Simulation summary

Crystal & Case & Theory & Remark & Result \\
\hline
SiH(NMe2)3 adsorbed on amorphous InGaZnO4 with 6.9 OH per nm² & undissociated, 0.86 molecules/nm² & r2SCAN+rVV10 & one small patch, and a learned potential made the glass; the surface is metastable, as it has a lower form; at best metastable, as a reacted form is lower in r2SCAN+rVV10 & d_min(N_ads-Ga_surf) 2.04 Å; d_min(Si_ads-O_surf) 1.92 Å; shortest H···N hydrogen-bond distance (surface O-H donor) 1.87 Å; maximum adsorption-induced Si–N bond length change 0.171 Å; maximum adsorption-induced C–N bond length change 0.036 Å; maximum adsorption-induced C–H bond length change -0.010 Å \\
atomic N adsorbed on hydroxylated β-Ga2O3(010), with 5.8 terminal OH and 5.8 bridging OH per nm² & surface coverage 0.73 /nm² & r2SCAN+rVV10 & at best metastable, as a reacted form is lower in r2SCAN+rVV10; a bond of the surface opens & d_min(N_ads-Ga_surf) 1.91 Å; d_min(N_ads-O_surf) 1.35 Å \\
N₂ adsorbed on a bare GaN(10-10) slab & undissociated, 1.01 molecules/nm² & r2SCAN+rVV10 & - & d_min(N_ads-Ga_surf) 2.44 Å; largest change in N–N bond distance upon adsorption 0.000 Å \\
NH₂ adsorbed on a bare GaAs(110) slab & undissociated, 0.74 molecules/nm² & r2SCAN+rVV10 & - & d_min(N_ads-Ga_surf) 1.84 Å; maximum adsorption-induced N–H bond length change -0.015 Å \\